Computed values

formula, symmetry, case, theory, remark, energy of substitution [eV]
FeSi-type RuSi, -, "S substitutional on Ru, sublattice concentration 1/16", r2SCAN meta-GGA, -, 3.7
K₃HWOS₄, "Pmn2₁, #31", "P substitutional on S (site 2 of 3), sublattice concentration 1/16", DFT (PBEsol), -, 2.9
Ta₂Ru₃Pd₃, "Pmmm, #47", "In substitutional on Pd (next to 2 Pd, 6 Ru and 4 Ta), sublattice concentration 1/12", HSE06 hybrid DFT, -, 0.5
AlB2-type ScB₂, -, "Mg substitutional on Sc, sublattice concentration 1/8", r2SCAN meta-GGA, -, 2.3
β-Mn-type Mo₃Al₂C, -, "O substitutional on C, sublattice concentration 1/4", HSE06 hybrid DFT, doubtful: it includes the strain energy of another functional's geometry, -1.1
Ca₂Ni₄AlSi₃, "C222, #21", "Ge substitutional on Si (4-fold site), sublattice concentration 1/9", r2SCAN+SOC, -, 0.2
ZrTa₂SiC₄, "P3m1, #156", "Hf substitutional on Zr, sublattice concentration 1/4", DFT (PBEsol), -, -0.1
Mg₂CdHgSe₄, "I4̄2m, #121", "Ga substitutional on Hg, sublattice concentration 1/4", DFT (PBEsol), -, 0.1
Ti₂V₂GeSi, "P4mm, #99", "Mo substitutional on vanadium, sublattice concentration 1/8", HSE06 hybrid DFT, doubtful: it includes the strain energy of another functional's geometry, 0.3
W₂Ir₃Zn, "P4/mmm, #123", "Ga substitutional on Zn, sublattice concentration 1/4", HSE06 hybrid DFT, -, -0.7
MnRu₄FeGa₂, "P4/mmm, #123", "Si substitutional on Ga (site 1 of 2), sublattice concentration 1/8", DFT (PBEsol), -, -1.1
Ba₅InSi₂, "Fmmm, #69", "Al substitutional on In, sublattice concentration 1/4", r2SCAN+SOC, -, 1.0